DFT results

| Compound | Symmetry | System | Method | Calculated VBM–CBM gap [eV] | measured |
|---|---|---|---|---|---|
| Cd6HfO8 | #225 | - | evGW0@r2SCAN | 1.32 | - |
| CuV2Zn | #99 | on the lattice of V2AuCu | rev-vdW-DF2 | 0.00 | - |
| AlB2-type MnB2 | P6/mmm | - | HISS | 0.00 | band gap 0 eV (a metal, no gap) |
| moganite (O2Si) | - | - | HISS | 8.88 | O2Si (amorphous, fused silica): band gap 9.0 eV (298 K) |